First-principles data

HSE06+D3 predicts that In(SeO4)(OH) in P21/c has a volume per atom of 12.6 Å3/atom.

RPA, on RPBE's structures predicts that the (0001) surface of Zr-Rh-Au compound ZrRh$_{3}$Au$_{2}$ in P$\bar{3}$m1, trigonal (sites: 2) has an E$_{ads}$^RPA(CO) of -0.16 eV.

r2SCAN+rVV10 gives a K$_{2}$SeS$_{4}$(0 0 1) slab in P2$_{1}$2$_{1}$2$_{1}$, orthorhombic a depth of the conduction band minimum below the vacuum level in semilocal DFT of 2.69 eV and an ionisation energy I at the semilocal level of 4.38 eV.

r2SCAN gives the (2 0 1) surface of Co$_{2}$ScO$_{2}$(BO$_{3}$) in Pbam, orthorhombic (remark: may be polar) a surface energy γ of 1.06 J/m^2.

r2SCAN+U gives lead vanadium oxide (PbV$_{2}$O$_{7}$) in P2$_{1}$, monoclinic a mass density of 4.09 g/cm³ and a formation energy ΔE$_{cp}$ relative to the most competing phases of 53 meV atom⁻¹.

r2SCAN predicts that Nb3Rh2B4 in Immm has a total magnetic moment per atom of 0.00 Bohr magnetons per atom.

r2SCAN predicts that the (2 0 $\bar{1}$) surface of thallium tungsten oxide (Tl$_{2}$WO$_{4}$) in C2, monoclinic (remark: perhaps lowered by a distortion) has a surface energy γ of 0.20 J/m^2.

Measurements on SiC (α, wurtzite, P63mc) find an electron mass of 0.6 m_e. r2SCAN, without spin-orbit coupling, over all directions predicts that 8H-SiC has a m$_{e}$* of 0.37 m_0.

r2SCAN+rVV10 gives a Ba$_{2}$La$_{2}$GeSe$_{3}$(1 0 0) slab in Pmma, orthorhombic a surface energy γ of 0.52 J/m^2.

HSE06 gives Ac$_{2}$MgGeO$_{6}$ in R32, rhombohedral an E$_{form}$ of -2.88 eV/atom.

r2SCAN+rVV10 gives sodium lanthanum silver telluride (Na$_{3}$La$_{4}$AgTe$_{8}$) in R3m, rhombohedral a volume per atom of 34.1 Å3/atom.

r2SCAN predicts that the (121) surface of BiNbO4 in Pnna has a surface energy γ of 0.72 J/m^2.

r2SCAN gives gallium titanium oxide (Ga$_{2}$Ti$_{3}$O$_{8}$) in R$\bar{3}$m, rhombohedral a modulus of rigidity of 41 GPa and a Young's modulus of 112 GPa.

r2SCAN predicts that Ti2CuAuSi2 in P-4m2 has an E$_{form}$ of -0.48 eV/atom.

r2SCAN+rVV10 gives the (0001) surface of zirconium indium carbide (Zr$_{4}$In$_{2}$C$_{3}$) in P$\bar{3}$m1, trigonal a surface energy γ of 0.77 J/m^2.

HSE06 predicts that the K-Cu-Ag-Bi compound K$_{4}$CuAgBi$_{2}$ in C2/m, monoclinic has a calculated energy band gap of 1.37 eV.

r2SCAN predicts that copper rhenium oxide (CuReO$_{4}$) in Cmcm, orthorhombic has a formation energy ΔE$_{cp}$ relative to the most competing phases of 13 meV atom⁻¹.

r2SCAN+rVV10 predicts that an As$_{2}$S$_{9}$(3 0 1) slab in I2$_{1}$3, cubic (remark: perhaps lowered by a distortion) has a surface energy γ of 0.09 J/m^2.

G₀W₀@r2SCAN, before the exciton predicts that zinc tin phosphide (ZnSnP$_{2}$) in P$\bar{4}$m2, tetragonal has a calculated G0W0 band gap without excitonic effects of 1.38 eV.

r2SCAN gives Ni$_{9}$Ge$_{4}$B$_{2}$ in I$\bar{4}$2m, tetragonal a modulus of rigidity of 52 GPa and a Young's modulus of 143 GPa.

r2SCAN+U gives LiFeSiO$_{4}$ in R3, rhombohedral a modulus of rigidity of 35 GPa and a Young's modulus of 93 GPa.

r2SCAN predicts that RbF·H$_{2}$O in Pmma, orthorhombic has a mass density of 2.79 g/cm³, a formation energy ΔE$_{cp}$ relative to the most competing phases of 14 meV atom⁻¹ and an atomization energy per atom of 3.61 eV/atom.

r2SCAN gives RuOs in P-6m2 (face: (0 0 1)) a weighted surface energy of the Wulff shape of 3.42 J/m^2, a Wulff area fraction of the main facet family of 39 %, a flatness of the minimum-surface-energy crystal shape of 1.09, an elongation of the equilibrium crystal shape of 1, a sphericity Ψ of the equilibrium particle shape of 0.95 and an E$_{f}$ of a 5 nm nanoparticle of 0.361 eV/atom.

r2SCAN+rVV10 predicts that CaMg3Te4 in P-3m1 has a mass density of 3.80 g/cm³, a formation energy ΔE$_{cp}$ relative to the most competing phases of 125 meV atom⁻¹ and an atomization energy per atom of 3.34 eV/atom.